Relaxed structures from a DFT study of a C vacancy near the interface of SiO2 on 4H-SiC(1-100)

They can include metastable forms and reference structures, such as a clean host or a free molecule. Learned potentials proposed many of the starting structures, and made any amorphous part.

A periodic cell (C159H8O138Si224, charge +1, net moment 1 μB), relaxed in HSE06:
529
Lattice="12.3112 10.0772 0 -12.3112 10.0772 0 -0.1149 0.7693 25.09" pbc="T T T"
Si -4.685 5.165 0.191
Si 4.532 5.278 0.188
C -4.543 7.071 0.205
C 7.767 7.071 0.214
C -7.701 7.191 0.164
C 4.613 7.191 0.167
H -9.272 10.026 0.187
H 3.043 10.026 0.194
Si -4.683 15.244 0.198
Si 4.529 15.355 0.183
Si 1.483 5.293 0.329
C 1.495 7.182 0.254
Si 1.483 15.368 0.327
C 1.494 17.258 0.252
Si -1.561 5.143 0.367
C -1.565 7.035 0.38
Si -1.56 15.221 0.369
C -1.567 17.113 0.383
Si 3.03 2.784 1.133
C -3.159 4.539 1.14
Si -9.25 7.76 1.138
Si -6.142 7.769 1.06
Si 3.063 7.76 1.142
Si 6.169 7.769 1.07
Si 3.03 12.861 1.133
C -3.156 14.617 1.144
C -6.233 14.654 1.066
C 6.077 14.651 1.06
Si -0.014 2.646 1.171
Si -3.125 2.694 1.241
C -0.008 4.533 1.188
C 3.038 4.677 1.199
Si -3.095 7.755 1.207
Si -0.026 7.758 1.195
Si 9.217 7.754 1.215
C -9.264 9.628 1.21
C -0.072 9.636 1.213
C 3.049 9.627 1.217
C -6.14 9.653 1.174
C -3.115 9.651 1.198
C 6.17 9.652 1.182
C 9.194 9.65 1.202
Si -0.012 12.725 1.174
Si -6.211 12.768 1.151
Si -3.122 12.773 1.242
Si 6.098 12.766 1.153
C -0.007 14.611 1.189
C 3.038 14.753 1.196
Si -0.027 17.834 1.195
C -0.073 19.713 1.211
C 1.532 2.085 2.041
Si -7.715 10.278 2.031
Si 4.597 10.277 2.039
C -7.757 12.178 2.014
C 1.534 12.162 2.044
C 4.553 12.176 2.018
C -1.566 2.078 2.083
Si -10.808 10.269 2.051
Si -4.644 10.266 2.1
Si -1.585 10.262 2.108
Si 1.504 10.269 2.056
Si 7.667 10.264 2.107
Si 10.726 10.26 2.109
C -4.675 12.162 2.079
C -1.564 12.156 2.086
C 7.634 12.16 2.082
Si -6.201 5.214 2.879
Si -3.134 5.209 2.92
Si 6.113 5.216 2.885
C -6.162 7.114 2.859
C 3.057 7.136 2.934
C 6.148 7.115 2.873
Si -3.128 15.287 2.926
C 3.056 17.213 2.926
Si -0.028 5.198 2.955
Si 3.048 5.249 2.958
C -3.104 7.105 2.956
C -0.023 7.099 2.956
Si -0.025 15.276 2.958
Si 3.047 15.326 2.956
C -3.104 17.183 2.966
C -0.024 17.176 2.954
Si -1.571 2.7 3.838
Si 1.514 2.704 3.819
C -4.669 4.591 3.807
C -1.586 4.588 3.819
C 1.512 4.594 3.849
C 4.587 4.599 3.816
Si -7.707 7.75 3.786
Si -4.65 7.733 3.812
Si -1.566 7.731 3.836
Si 1.516 7.745 3.832
Si 4.603 7.75 3.8
Si 7.663 7.733 3.826
C -10.809 9.632 3.83
C -7.715 9.639 3.812
C 1.503 9.632 3.837
C 4.596 9.637 3.823
Si -7.738 12.785 3.802
Si -4.657 12.782 3.835
Si -1.567 12.78 3.842
Si 1.517 12.781 3.824
Si 4.571 12.783 3.807
Si 7.65 12.78 3.837
C -4.665 14.67 3.81
C -1.581 14.666 3.825
C 4.586 14.674 3.812
Si -1.561 17.806 3.845
Si 1.515 17.821 3.829
C -4.642 9.621 3.854
C -1.573 9.619 3.864
C 7.668 9.621 3.864
C 10.737 9.618 3.865
C 1.515 14.67 3.851
Si -0.03 0.181 4.725
C -0.03 2.078 4.71
Si -9.262 10.259 4.701
Si -6.187 10.262 4.71
Si -3.109 10.259 4.735
Si -0.029 10.262 4.726
Si 3.05 10.257 4.711
Si 6.124 10.261 4.722
Si 9.204 10.256 4.742
C -9.267 12.156 4.702
C -6.198 12.156 4.694
C -3.109 12.155 4.721
C -0.027 12.156 4.718
C 3.045 12.152 4.712
C 6.111 12.154 4.7
C 9.2 12.154 4.722
Si -4.66 5.222 5.585
Si -1.585 5.221 5.589
Si 1.503 5.223 5.617
Si 4.591 5.224 5.589
C -7.717 7.12 5.574
C -4.652 7.114 5.589
C -1.576 7.112 5.607
C 1.509 7.117 5.622
C 4.592 7.12 5.6
C 7.663 7.116 5.606
Si -4.65 15.302 5.589
Si -1.572 15.3 5.6
Si 1.507 15.3 5.621
Si 4.585 15.3 5.586
C -1.564 17.19 5.617
C 1.512 17.194 5.612
Si -0.042 2.701 6.476
C -3.113 4.592 6.481
C -0.052 4.592 6.488
C 3.05 4.596 6.499
Si -6.185 7.742 6.471
Si -3.117 7.743 6.48
Si -0.047 7.743 6.48
Si 3.052 7.738 6.501
Si 6.131 7.743 6.495
C -9.266 9.63 6.481
C -6.183 9.63 6.482
C -3.103 9.63 6.504
C -0.033 9.627 6.504
C 3.046 9.621 6.499
C 6.128 9.629 6.498
C 9.212 9.63 6.511
Si -9.269 12.779 6.467
Si -6.186 12.78 6.456
Si -3.103 12.783 6.49
Si -0.035 12.779 6.488
Si 3.042 12.775 6.48
Si 6.12 12.776 6.465
Si 9.204 12.779 6.49
C -6.188 14.668 6.467
C -3.105 14.671 6.485
C -0.04 14.668 6.503
C 3.051 14.666 6.501
C 6.115 14.664 6.468
Si -3.103 17.819 6.495
Si -0.029 17.816 6.504
Si 3.057 17.816 6.482
C -0.031 19.706 6.5
C 4.586 12.145 7.337
C -7.724 12.154 7.321
C -1.565 2.087 7.393
C 1.492 2.082 7.35
Si 1.506 10.249 7.382
Si -10.806 10.26 7.372
Si -7.725 10.258 7.351
Si -4.645 10.264 7.367
Si -1.568 10.269 7.388
Si 4.588 10.252 7.375
Si 7.671 10.261 7.379
Si 10.751 10.263 7.396
C 1.495 12.142 7.37
C -4.648 12.157 7.351
C -1.563 12.164 7.396
C 7.661 12.154 7.356
C -6.178 7.114 8.241
Si -6.18 15.303 8.229
Si 6.112 15.297 8.233
Si -3.119 5.226 8.254
Si -0.077 5.218 8.255
Si 3.058 5.212 8.28
C -3.122 7.119 8.257
C -0.07 7.113 8.266
C 3.039 7.105 8.332
C 6.134 7.116 8.271
Si -3.097 15.307 8.261
Si -0.046 15.3 8.283
Si 3.052 15.296 8.284
C -3.096 17.199 8.27
C -0.033 17.194 8.288
C 3.06 17.192 8.27
Si 1.478 2.691 9.111
C -4.663 4.594 9.095
C 1.47 4.601 9.128
Si -7.696 7.734 9.141
Si 1.461 7.735 9.084
Si -4.655 7.75 9.143
C -7.718 9.62 9.119
C -4.637 9.634 9.14
C 4.596 9.602 9.149
Si -7.714 12.78 9.066
Si -4.646 12.788 9.114
Si 1.491 12.765 9.133
Si 4.588 12.768 9.088
Si 7.658 12.782 9.12
C -4.649 14.675 9.094
Si -1.568 2.709 9.176
C -1.594 4.606 9.205
C 4.615 4.593 9.153
Si 4.619 7.729 9.199
Si 7.685 7.748 9.159
Si -1.617 7.755 9.154
C -10.809 9.634 9.154
C -1.563 9.637 9.167
C 1.494 9.588 9.188
C 7.684 9.633 9.152
C 10.761 9.64 9.176
Si -1.561 12.792 9.181
C -1.58 14.682 9.212
C 1.491 14.657 9.153
C 4.603 14.662 9.171
Si -1.573 17.825 9.182
Si 1.515 17.821 9.152
C -9.264 12.136 9.892
C 3.048 12.089 9.921
C -6.201 12.152 9.946
Si -9.252 10.233 10.004
Si 3.065 10.179 10.05
Si -6.187 10.27 9.987
Si -3.104 10.278 10.036
Si 6.137 10.26 10.009
Si 9.222 10.276 10.045
C 6.109 12.142 9.96
C -3.116 12.158 10.014
C 9.194 12.159 10.016
C -0.019 2.105 10.097
Si -0.036 10.276 10.07
C -0.016 12.169 10.104
Si -0.021 20.349 10.083
O 1.199 7.024 10.742
Si -4.675 5.237 10.837
Si -4.642 15.317 10.839
Si 1.44 5.199 10.87
Si 4.683 5.225 10.948
C -7.651 7.118 10.927
C -4.653 7.138 10.928
C 7.733 7.137 10.94
Si 1.486 15.312 10.916
C 1.527 17.207 10.929
Si -1.62 5.255 11.003
C -1.65 7.148 10.963
C 4.736 7.094 10.973
Si -1.583 15.335 11.017
Si 4.644 15.297 10.978
C -1.573 17.232 10.987
Si -9.285 12.811 11.574
Si 3.039 12.767 11.608
C 3.018 4.67 11.668
Si -6.235 12.767 11.693
Si 6.07 12.753 11.709
C 3.034 14.659 11.737
C -3.2 4.569 11.778
Si -6.153 7.82 11.829
Si -0.136 7.781 11.751
C 3.082 9.519 11.849
C -9.233 9.59 11.792
C -0.003 9.604 11.847
C -6.182 9.698 11.757
C -3.095 9.696 11.826
C 6.16 9.68 11.778
C 9.24 9.707 11.834
Si -3.096 12.761 11.785
Si 9.207 12.767 11.784
C -6.089 14.63 11.841
C -3.177 14.639 11.781
C 6.206 14.627 11.849
Si -0.012 17.847 11.809
Si 3.111 17.784 11.773
Si -0.014 2.759 11.903
C -0.039 4.68 11.913
Si -3.178 7.827 11.861
Si 6.248 7.808 11.85
Si -0.007 12.823 11.921
C -0.04 14.72 11.926
Si -3.093 17.905 11.872
C -0.004 19.72 11.885
Si 3.592 7.717 12.309
C 1.617 2.1 12.634
Si -7.726 10.327 12.644
C 1.618 12.111 12.646
C -7.809 12.231 12.562
C -4.706 12.204 12.623
C 4.52 12.17 12.584
C 7.609 12.205 12.634
C -1.569 2.109 12.703
Si 1.579 10.203 12.694
Si -10.73 10.257 12.689
Si -4.668 10.342 12.661
Si 4.615 10.278 12.682
Si 7.671 10.338 12.676
C -1.568 12.146 12.703
Si -1.553 10.276 12.782
Si 10.776 10.307 12.789
O -3.615 4.947 13.129
O -3.607 15.026 13.129
O -0.005 7.132 13.214
O 3.28 17.001 13.219
Si 3.035 5.526 13.323
O -0.06 17.18 13.304
Si 2.988 15.412 13.439
O -5.933 7.525 13.456
O 6.49 7.479 13.468
O -3.351 7.57 13.49
Si -5.145 14.529 13.51
Si 7.152 14.529 13.51
O -3.256 17.658 13.507
Si 0.131 5.545 13.593
Si 0.085 15.585 13.613
H -1.634 2.498 13.728
H -1.633 12.526 13.732
O 2.109 2.655 13.887
O 2.124 12.585 13.926
O -4.991 12.917 13.858
O 7.32 12.92 13.869
O 1.643 5.456 14.13
H -7.677 9.905 14.057
H 4.667 9.881 14.103
Si 3.763 12.856 14.115
Si -8.558 12.992 14.071
O 4.018 4.548 14.205
O -4.694 9.738 14.174
O 1.695 9.721 14.23
O 7.659 9.728 14.187
O -10.563 9.769 14.221
O 1.566 15.321 14.184
Si -4.659 8.113 14.329
Si 7.743 8.103 14.342
O -1.463 9.794 14.344
O 3.999 14.48 14.31
O 10.836 9.857 14.362
O -5.684 5.135 14.836
O -0.843 5.144 14.803
O -0.916 15.169 14.805
O -5.656 15.19 14.853
O -8.124 12.3 15.433
O 4.197 12.17 15.483
O 2.852 7.767 15.656
Si 1.77 8.999 15.667
O 2.819 17.853 15.727
Si 1.787 19.109 15.658
O -4.645 7.843 15.919
O 7.726 7.829 15.93
Si -1.103 9.408 15.886
O 0.263 18.63 15.944
Si -1.092 19.525 15.889
O 0.251 8.5 15.96
O -1.239 3.137 16.436
Si -0.933 4.723 16.372
O 5.11 6.448 16.435
Si -0.957 14.762 16.371
Si -6.172 15.271 16.377
Si 6.116 15.254 16.367
O -7.222 6.429 16.457
O -1.272 13.177 16.453
O -2.343 8.696 16.602
O -2.312 18.803 16.629
O -10 10.126 16.741
Si -8.304 7.556 16.823
Si 4.017 7.559 16.798
O 2.292 10.076 16.762
O -0.754 10.704 16.759
O 11.571 10.742 16.764
Si 4.21 12.932 16.912
Si -8.098 12.975 16.901
O 5.499 13.877 16.945
O -6.803 13.909 16.969
O 2.98 3.918 17.107
O 0.481 4.977 17.148
O -2.164 5.472 17.076
O -7.659 9.052 17.071
O 4.647 9.055 17.065
O 2.972 13.95 17.096
O 0.468 15.009 17.135
O -2.161 15.53 17.099
O -4.862 5.278 17.218
Si -3.794 8.368 17.237
Si 8.552 8.373 17.254
O -4.859 15.39 17.25
Si -0.574 2.071 17.458
Si -0.588 12.112 17.46
O 0.969 2.471 17.714
Si -8.686 10.178 17.7
Si 3.612 10.162 17.717
O 0.958 12.508 17.703
Si 1.55 14.01 17.838
Si 1.56 3.972 17.853
O -8.099 11.679 17.871
O 4.189 11.662 17.921
Si -3.501 5.541 17.992
O -4.52 9.648 17.967
O 7.793 9.645 17.967
Si -3.488 15.627 18.017
O 3.249 7.152 18.168
O 3.267 17.229 18.208
O -3.627 7.148 18.323
O -3.589 17.235 18.347
O -1.252 2.154 18.912
O -1.251 12.2 18.919
O -3.429 4.373 19.129
O -3.429 14.453 19.148
O -9.075 9.64 19.177
O 3.23 9.611 19.189
O 1.832 4.366 19.389
O 1.826 14.412 19.374
Si 3.343 8.026 19.536
Si -8.966 8.06 19.55
Si -4.293 10.216 19.506
Si 8.009 10.216 19.506
O -2.725 9.801 19.643
O 9.578 9.806 19.649
O -4.424 11.876 19.783
O 7.88 11.877 19.78
O 4.816 7.752 20.129
O -7.498 7.792 20.155
Si -3.755 13.339 20.314
Si 8.553 13.342 20.302
O 2.083 7.629 20.436
O -0.61 8.183 20.359
O 2.079 17.754 20.447
O -0.618 18.263 20.366
Si -1.026 2.182 20.517
O -5.303 9.329 20.47
O 6.994 9.322 20.461
Si -1.023 12.251 20.523
Si -1.636 9.392 20.761
Si -1.643 19.473 20.764
Si 1.213 4.359 20.881
Si 1.217 14.432 20.869
O 0.201 3.107 21
O 11.528 10.746 21.047
O 0.197 13.186 21.002
O 0.423 15.843 21.041
O -2.404 2.816 21.068
O 0.404 5.759 21.063
Si 0.622 7.365 21.067
Si -6.205 8.084 21.073
Si 6.098 8.07 21.06
O -0.777 10.739 21.057
O -2.4 12.885 21.076
Si 0.623 17.452 21.066
O -5.381 6.694 21.251
O 6.93 6.687 21.252
O -4.523 14.271 21.436
O 7.785 14.278 21.421
O 2.433 4.153 21.959
O -2.621 8.982 21.965
O 9.683 8.988 21.97
O 2.433 14.229 21.953
Si -4.514 5.659 22.164
Si -4.514 15.734 22.171
O -3.075 6.435 22.359
O -3.079 16.516 22.364
O -6.823 8.362 22.534
O 5.468 8.354 22.514
O 0.644 7.909 22.575
O 0.637 17.978 22.581
Si -2.932 7.894 23.082
O -9.374 8.981 23.14
O 2.938 8.982 23.144
Si -2.939 17.976 23.086
Si 2.742 4.511 23.506
Si 2.74 14.586 23.502
Si -7.836 8.938 23.626
Si 4.477 8.933 23.625
O -4.997 5.472 23.716
Si 1.409 8.797 23.662
O -11.549 10.302 23.705
O 0.764 10.303 23.708
O -4.997 15.551 23.723
Si 1.408 18.872 23.66
O 4.091 5.42 23.771
O -7.343 10.499 23.76
O 4.975 10.491 23.76
O 4.088 15.496 23.767
O 1.459 5.422 23.924
O -4.302 8.241 23.926
O 8 8.242 23.932
O -1.817 10.946 23.918
O 10.492 10.946 23.919
O -4.662 10.979 23.883
O 7.648 10.975 23.887
O 1.456 15.496 23.922
H -1.624 5.496 24.047
H -1.624 15.576 24.048
O -1.658 8.111 24.066
O -1.667 18.193 24.07
Si -0.33 1.035 24.584
O 2.858 3.266 24.58
Si -0.329 11.114 24.586
Si -6.136 11.197 24.572
Si 6.175 11.193 24.578
Si -3.24 11.285 24.623
Si 9.07 11.282 24.626
O 2.858 13.342 24.579
O -0.093 2.651 24.786
O -0.091 12.729 24.789
O -6.349 12.804 24.765
O 5.959 12.799 24.768
O -3.228 12.904 24.834
O 9.079 12.902 24.834
